First-principles data

At the scalar-relativistic LDA level, a free pair of neutral iron and gallium atoms (lowest-lying state found, classical elastic scattering, repulsive part of the interaction, vs. relative kinetic energy) (remark: not checked against measurements) shows a momentum-transfer cross section (at 100 eV) of 3.48 Å², a momentum-transfer cross section (at 300 eV) of 2.17 Å², a momentum-transfer cross section (at 1000 eV) of 1.13 Å² and a momentum-transfer cross section (at 3000 eV) of 0.583 Å². At the ωB97M-V without VV10//ωB97X-D3(BJ) level, gaseous Ti(OiPr)3 (name: triisopropoxotitanium) shows a dipole moment of 1.00 D. At the rev-vdW-DF2 level, zinc–nitrogen-vacancy complex, with zinc on the boron sublattice, in a free-standing hexagonal BN monolayer shows a most stable charge with Fermi level in mid gap of 0.00 e. At the B2GP-PLYP-D3(BJ)//ωB97X-D3(BJ) level, the gas-phase dissociation TaF4(OSiMe3) → TaF4 + OSiMe3 (remark: not checked against measurements) shows a bond dissociation energy at 0 K of 5.68 eV.